DFT results

## HfRh6Ga5 (Cmmm)
r2SCAN meta-GGA results
minimum Rh–Ga interatomic distance: 2.57 Å
minimum Hf–Rh interatomic distance: 2.69 Å

## Sc2MgCo9 (R-3m)
r2SCAN meta-GGA results
volume: 13.3 Å³ per atom

## C15H15NSe2 (P-1, no. 2)
r2SCAN meta-GGA results
r2SCAN band gap before spin-orbit correction: 2.94 eV

## CePd2Zn3 (P6/mmm, no. 191)
r2SCAN meta-GGA results
per-atom electron population of the occupied Ce(5d) states: 2.5
occupied Ce 5d band center relative to the Fermi level: -2.33 eV
per-atom electron population of the occupied Ce(4f) states: 1.1
occupied Ce 4f band center relative to the Fermi level: -0.37 eV
per-atom electron population of the occupied Pd(4d) states: 9.4
occupied Pd 4d band center relative to the Fermi level: -3.28 eV